Calculated properties

Task: estimate the PET-MAD-S 1.6 (machine-learned potential) result for GeIn2Te4 (space group R-3m).
Answer: formation energy -0.10 eV per atom

Task: estimate the GW (G0W0 from PBE) result for GaAlN2 (space group P3m1) (+2% (0001) biaxial strain).
Answer: computed smallest direct gap 3.956 eV

Task: estimate the GFN1-xTB (tight binding) result for CSi3 (space group P-4m2) (under +2.25% shear between [100] and [001]).
Answer: density of states within about 0.2 eV of the Fermi level 0.103 states/eV per atom, energy relative to the unstrained cell 2.298 meV/atom and shear stress 2.009 GPa

Task: estimate the PBE result for MoAl2 (space group I4/mmm).
Answer: volume 15.5 Å³ per atom